Computed values

MnSrSiO4 [#19] by PBE+U -> enthalpy of formation -3.0 eV/atom
2H-silicon carbide [#186], initial structure: wurtzite by GGA-PBEsol -> polycrystalline shear modulus in the Voigt-Reuss-Hill approximation 183.0 GPa, Hill-averaged Young's modulus 431.4 GPa, elastic stiffness c11 502.3 GPa, elastic stiffness c12 112.7 GPa, elastic stiffness c13 59.70 GPa [expt.: SiC (α, P63mc): shear modulus 197 GPa, Young's modulus 440 GPa (particles)]
rock-salt tantalum carbide [#225] by PET-OMAD-S (machine-learned potential) -> polycrystalline shear modulus in the Voigt-Reuss-Hill approximation 156.3 GPa, Hill-averaged Young's modulus 400.9 GPa, elastic stiffness c11 663.2 GPa, elastic stiffness c12 129.3 GPa, elastic stiffness c44 107.5 GPa, VRH Poisson's ratio 0.282 [expt.: shear modulus 220 GPa (B1, 300 K), Young's modulus 560 GPa, C11 550 GPa (B1, single crystal, neutron data), C12 150 GPa (B1, single crystal, neutron data), C44 190 GPa (B1, single crystal, neutron data), Poisson's ratio 0.24 (298 K)]
K2BiCPO7 [P21/m] by GGA-PBEsol (remark: doubtful) -> hole effective mass mh* harmonically averaged over directions 1.492 m_0
CuNi2Ru [#160], at the lattice parameters of CoNi2Cu by GGA-PBEsol -> near-Fermi-level density of states (DOS, window half-width ≈ 0.2 eV) 1.240 states/eV per atom, ⟨vF⟩ 2.610 10⁵ m/s, spin polarisation in the vicinity of the Fermi level -6.64 %, largest atomic spin magnetic moment 0.137 μB, free-carrier plasma energy averaged over all directions 5.764 eV, free-carrier plasma energy in the ab plane 6.590 eV
Al3YTe4 [#97] by r2SCAN+rVV10 -> near-Fermi-level density of states (DOS, window half-width ≈ 0.2 eV) 0.568 states/eV per atom
MoPF [P-6m2] by r²SCAN -> magnetic moment per atom 0.1 μ_B/atom
CrMo2Hf [#10] by r²SCAN -> near-Fermi-level density of states (DOS, window half-width ≈ 0.2 eV) 0.824 states/eV per atom, ⟨vF⟩ 4.537 10⁵ m/s
Al2AsSb [R3m], +1.6% biaxial strain in the (0001) plane, other dimensions held by r²SCAN -> calculated minimum direct energy gap 0.660 eV
Sb2OTe2, nanosheet, in-plane strain: +1.5%, biaxial by GGA-PBE -> hole effective mass mh* harmonically averaged over directions 0.483 m_0, strain-induced change in total energy 2.452 meV atom⁻¹, mean in-plane 2D stress (positive = tensile) 0.544 N/m
Mn2CrS3 [#12] by MACE-MPA-0 (machine-learned potential) -> K0 47 GPa
NiPdGeSi [#26], (001) plane strained biaxially by -1% by GGA-PBE -> unit-cell parameter a 3.414 angstrom, unit cell dimension b 6.004 angstrom, unit cell dimension c 5.578 angstrom, ρ 7.723 g/cc, mean distance to the closest neighbouring atom 2.370 angstrom, minimum distance from Ni to its nearest neighbors 2.351 angstrom
GeHf2O6 [#5] by MACE-MPA-0 (machine-learned potential) -> polycrystalline shear modulus in the Voigt-Reuss-Hill approximation 27.30 GPa, Hill-averaged Young's modulus 70.81 GPa, VRH Poisson's ratio 0.297, longitudinal acoustic velocity (polycrystalline average) 4.118 km s⁻¹, transverse wave speed cT in a polycrystalline solid 2.213 km s⁻¹, elastic-constant Debye temperature TD 283.9 K
Zr2TiHfO8 [#111] by GGA-PBE (remark: doubtful) -> electron effective mass 1.98 m_0
PbGe3O8 [#65] by MACE-MPA-0 (machine-learned potential) (remark: without LO-TO splitting) -> highest-frequency Γ mode without LO–TO splitting 705 cm-1
WRe7 [Pmmm], +1.5% uniaxial strain along [100] by GGA-PBEsol -> calculated energy band gap 0.0 eV
GaScY6N8 [#12] by GGA-PBE (remark: doubtful: the gap is so narrow that the bands may be inverted) -> electron effective mass 0.20 m_0
NbTa3N4O4 [#8], (100) plane strained biaxially by -2% by GGA-PBE -> calculated minimum direct energy gap 2.195 eV
LiNi3O2F6 [P21/c] by r²SCAN -> calculated gap between occupied and unoccupied bands at the sampled k-points (may overestimate the band gap, reported as 0 below 0.1 eV) 0.22 eV
AlB2N3 [#8] by GGA-PBE -> unit-cell parameter a 13.60 angstrom, unit cell dimension b 2.640 angstrom, unit cell dimension c 7.519 angstrom, ρ 2.623 g/cc, mean distance to the closest neighbouring atom 1.513 angstrom, ∠(a, c) of the conventional cell 121.8 deg
thorium diantimonide [#129], (110) plane strained biaxially by -0.75% by PET-OMat-S (machine-learned potential) -> lowest optical-branch frequency at the BZ center (negative for an imaginary mode) 46.08 cm-1
RhCo [#11], at the lattice parameters of CoFe by RPBE -> near-Fermi-level density of states (DOS, window half-width ≈ 0.2 eV) 1.245 states/eV per atom, spin polarisation in the vicinity of the Fermi level -3.34 %, largest atomic spin magnetic moment 1.793 μB
gold(I) bromide, nanosheet by revTPSS -> EA 5.5 eV
Ni6CoMn [#123], (001) plane strained biaxially by +1.6% by AM05 -> electronic DOS g(EF) 1.188 states/eV per atom, spin polarisation in the vicinity of the Fermi level -62.87 %, largest atomic spin magnetic moment 3.106 μB